Q: What does GFN1-xTB (tight binding) give for GeC7 in P-6m2?
A: The mean density of states in a window of roughly ±0.2 eV centred on EF is 0.101 states/eV per atom.

Task: estimate the PBE result for In2Mn2N3Cl3 in P-6m2 (on the lattice of Y2Mn2N3Cl3).
Answer: mean density of states in a window of roughly ±0.2 eV centred on EF 0.165 states/eV per atom, spin polarisation in the vicinity of the Fermi level 50.89 % and largest local magnetic moment (spin contribution) 3.694 μB

Task: estimate the PBEsol result for cubic perovskite SrFeO3 in Pm-3m.
Answer: mean density of states in a window of roughly ±0.2 eV centred on EF 0.225 states/eV per atom and spin polarisation in the vicinity of the Fermi level -29.44 %

Task: estimate the LDA result for HfTiTe4 in P-3m1 (-1.5% uniaxial strain along [11-20]).
Answer: mean density of states in a window of roughly ±0.2 eV centred on EF 0.416 states/eV per atom

Task: estimate the PBEsol result for Mg7Hf in Fm-3m.
Answer: mean density of states in a window of roughly ±0.2 eV centred on EF 0.898 states/eV per atom

Task: estimate the LDA+SOC result for SnC in Fm-3m.
Answer: mean density of states in a window of roughly ±0.2 eV centred on EF 0.461 states/eV per atom and average Fermi velocity 6.803 10⁵ m/s

Q: What does LDA give for a 2D sheet of CeTe3 (cerium tritelluride) (-2% biaxial strain in its plane) (remark: doubtful)?
A: The mean density of states in a window of roughly ±0.2 eV centred on EF is 1.606 states/eV per atom and the spin polarisation in the vicinity of the Fermi level is 79.88 %.

Q: What does r2SCAN give for NbPtS4 in P2/m?
A: The mean density of states in a window of roughly ±0.2 eV centred on EF is 0.598 states/eV per atom.

Task: estimate the PBEsol result for Ti2Nb4C3 in P-3m1 (remark: doubtful).
Answer: mean density of states in a window of roughly ±0.2 eV centred on EF 0.715 states/eV per atom

Q: What does LDA (VWN) give for PtSeTe in P3m1?
A: The mean density of states in a window of roughly ±0.2 eV centred on EF is 0.346 states/eV per atom and the average Fermi velocity is 5.239 10⁵ m/s.

Q: What does LDA give for NbTaCo6 in P4/mmm?
A: The mean density of states in a window of roughly ±0.2 eV centred on EF is 0.975 states/eV per atom.

Task: estimate the LDA (VWN) result for HfSiTe in P4/nmm (remark: doubtful).
Answer: mean density of states in a window of roughly ±0.2 eV centred on EF 0.142 states/eV per atom

Q: What does vdW-DF-C09 give for Sr2TiTaO6 in P4/mmm?
A: The mean density of states in a window of roughly ±0.2 eV centred on EF is 0.197 states/eV per atom.

Q: What does PBEsol give for Pd2Ni2SiGe3 in Pm (-1.5% uniaxial strain along [100])?
A: The mean density of states in a window of roughly ±0.2 eV centred on EF is 0.359 states/eV per atom, the strain energy is 1.690 meV per atom and the uniaxial tensile stress (negative in compression) is -2.353 GPa.

Q: What does r²SCAN+rVV10 give for HfZrSe3Te in P3m1 (-0.5% biaxial strain in the (0001) plane)?
A: The mean density of states in a window of roughly ±0.2 eV centred on EF is 0.147 states/eV per atom.

Task: estimate the LDA result for Co4InZn in P-6m2.
Answer: mean density of states in a window of roughly ±0.2 eV centred on EF 1.635 states/eV per atom, spin polarisation in the vicinity of the Fermi level -67.31 % and largest local magnetic moment (spin contribution) 1.380 μB